r2SCAN gives an O atom (neighbours Ga at 1.80 Å (which has 3 O), In at 2.16 Å (5 O), In at 2.18 Å (6 O); 2.92 Å from the defect) at an O vacancy (charge +1; the missing O was bonded to 2 In and 1 Ga; nearest metals Ga at 1.7 Å, In at 1.9 Å, In at 2.4 Å, Zn at 3.2 Å and Zn at 3.3 Å) in InGaZnO$_{4}$ quenched into the amorphous state at 3 K ps⁻¹ (remark: not checked against measurements; a learned potential made the glass; this form is never the stable one in HSE06) an oxygen-17 isotropic hyperfine coupling (HFC) of -36.6 MHz, a principal ¹⁷O HFCC (smallest in magnitude) of -23.9 MHz, a principal value of A(¹⁷O) with the second-largest magnitude of -24.2 MHz and a largest-magnitude ¹⁷O A-tensor principal component of -61.9 MHz.